Computed values

Q: What does DFT (PBEsol) give for LiGdPtGe2 in I-4m2?
A: The incompressibility is 105 GPa.